{"formula": "diamond cubic Si", "sg": "Fd-3m", "case": "Au on Si's site next to interstitial C, charge 0, spin 3/2, about Cs symmetry, nucleus: Si with 4 Si at 2.34 to 2.36 Å, 3.2 Å from the atom with the most spin, mean of 2 alike", "xc": "HSE06", "remark": "a state with opposed spins is lower; the ground state is unsure; the isotropic part lacks core polarization", "smallest-magnitude principal value of the ²⁹Si hyperfine tensor [MHz]": -10.2, "²⁹Si principal hyperfine coupling constant (intermediate in magnitude) [MHz]": -10.5, "largest-magnitude principal component of A(²⁹Si) [MHz]": -14.7}